Calculated properties

| Formula | Case | Method | Remark | Quadrupole coupling C_Q of ⁷¹Ga [MHz] | Field-gradient asymmetry η |
|---|---|---|---|---|---|
| amorphous mixed oxide of indium, gallium and zinc in the atomic proportions 1:2:1 | Ga atom (with a share of the trapped electrons; neighbours O at 1.86, 1.87 and 1.92 Å; nearest metal In at 2.64 Å; 1.7 Å from the defect) at an O vacancy (charge 0; the missing O was bonded to 1 In, 1 Ga and 1 Zn; nearest metals In at 1.3 Å, Ga at 1.7 Å, Zn at 3.2 Å, In at 3.4 Å and Zn at 3.5 Å) | DFT (r2SCAN) | such values missed their lab check; a learned potential made the glass; includes a lasting rearrangement of the glass | -13.5 | 0.76 |